First-principles data

crystal, symmetry, case, functional, remark, result
HfZrO4, P21, "Ca on Hf's site, an ordered alloy, with the pure elements as reservoirs", DFT-HSE06, a hybrid suits this metal reservoir poorly; not checked against measurements, ΔH_f (E_F = E_VBM + E_g/2) 3.33 eV; favoured charge state with the Fermi energy at the middle of the band gap -2 e; formation energy at the VBM for charge state 0 6.82 eV; formation energy at the VBM for charge state -2 9.07 eV
wurtzite InN, -, "substitutional palladium impurity at the indium site, with the pure elements as reservoirs", rev-vdW-DF2 with HSE06 band edges, an unsure finite-size correction; a lower state may be missing; not checked against measurements, ΔH_f (E_F = E_VBM + E_g/2) 3.00 eV; favoured charge state with the Fermi energy at the middle of the band gap 2 e
BiSbTe3, P2/m, "interstitial W, an ordered alloy, in the growth that favours it most, with chemical potentials relative to the elements of 0 eV for W", r2SCAN+rVV10 with HSE06 band edges, an unsure finite-size correction; a lower state may be missing; not checked against measurements, ΔH_f (E_F = E_VBM + E_g/2) 2.90 eV
orthorhombic ordered Mg0.5Zn0.5O, "Pmc2_1, no. 26", "substitutional molybdenum impurity at the zinc site, an ordered alloy, with the pure elements as reservoirs", rev-vdW-DF2 with HSE06 band edges, an unsure finite-size correction; not checked against measurements, ΔH_f (E_F = E_VBM + E_g/2) 0.44 eV; favoured charge state with the Fermi energy at the middle of the band gap 2 e
tetragonal ordered Ge0.25Si0.75, "P-4m2, no. 115", "substitutional titanium impurity at the germanium site, an ordered alloy, with the pure elements as reservoirs", DFT-HSE06, a hybrid suits this metal reservoir poorly; not checked against measurements, ΔH_f (E_F = E_VBM + E_g/2) 2.05 eV; formation energy at the VBM for charge state 0 2.05 eV; formation energy at the VBM for charge state -1 2.84 eV
InAl3As4, P-43m, "Fe on Al's site, an ordered alloy, with the pure elements as reservoirs", r2SCAN with HSE06 band edges, not checked against measurements, ΔH_f (E_F = E_VBM + E_g/2) 1.95 eV; favoured charge state with the Fermi energy at the middle of the band gap -1 e
InAl3P4, P-43m, "interstitial Fe, an ordered alloy, with the pure elements as reservoirs", r2SCAN with HSE06 band edges, a lower state may be missing; not checked against measurements, ΔH_f (E_F = E_VBM + E_g/2) 1.91 eV; favoured charge state with the Fermi energy at the middle of the band gap 1 e
cubic ordered ZnSe0.25S0.75, "P-43m, no. 215", "substitutional hydrogen impurity at the sulfur site, an ordered alloy, with the pure elements as reservoirs", DFT-HSE06, not checked against measurements, ΔH_f (E_F = E_VBM + E_g/2) 2.97 eV; favoured charge state with the Fermi energy at the middle of the band gap 1 e; formation energy at the VBM for charge state +1 1.45 eV; formation energy at the VBM for charge state -1 5.89 eV
luzonite Ga3AlAs4, P-43m, "interstitial Pt, an ordered alloy, with the pure elements as reservoirs", rev-vdW-DF2 with HSE06 band edges, a lower state may be missing; not checked against measurements, ΔH_f (E_F = E_VBM + E_g/2) 1.80 eV; favoured charge state with the Fermi energy at the middle of the band gap 0.00 e
cubic ordered Mg0.125Zn0.875Se, "F-43m, no. 216", "substitutional cadmium impurity at the magnesium site, an ordered alloy, with the pure elements as reservoirs", r2SCAN with HSE06 band edges, not checked against measurements, ΔH_f (E_F = E_VBM + E_g/2) 1.48 eV; favoured charge state with the Fermi energy at the middle of the band gap 0.00 e
galena (PbS), -, "substitutional tungsten impurity at the lead site, with the pure elements as reservoirs", rev-vdW-DF2 with HSE06 band edges, not checked against measurements, ΔH_f (E_F = E_VBM + E_g/2) 1.82 eV; favoured charge state with the Fermi energy at the middle of the band gap 4 e
zinc-blende InSb, -, "substitutional vanadium impurity at the indium site, with the pure elements as reservoirs", r2SCAN+rVV10 with HSE06 band edges, an unsure finite-size correction; not checked against measurements, ΔH_f (E_F = E_VBM + E_g/2) 1.12 eV; favoured charge state with the Fermi energy at the middle of the band gap 0.00 e